| compound | space group | theory | volume [Å³ per atom] |
|---|---|---|---|
| AlB2N2As | P3m1 | BLYP | 10.6 |